When CsTmW2O8 [P-3m1] is calculated with the study of doping limits (r2SCAN, against HSE06's band edges), the p-type doping limit above the valence-band top is 2.48 eV.